AgRh3Ni3Pt2 [Cm] by vdW-DF-cx (remark: doubtful: it includes the strain energy of another functional's geometry) → enthalpy of formation 0.1 eV per atom
NbVO5 [Pmn2_1, #31] by r2SCAN → enthalpy of formation -2.7 eV per atom